r2SCAN+rVV10 predicts that Ca replacing Al (Ca(Al)) in AlSb has a minimum Ca–Sb interatomic distance in charge state +1 of 3.02 Å, an off-centre displacement of the Ca atom at charge +1 of 1.27 Å, a minimum Ca–Sb interatomic distance in charge state 0 of 2.93 Å, an off-centre displacement of the Ca atom at charge 0 of 0.99 Å, a minimum Ca–Sb interatomic distance in charge state -1 of 2.88 Å and an off-centre displacement of the Ca atom at charge -1 of 0.75 Å.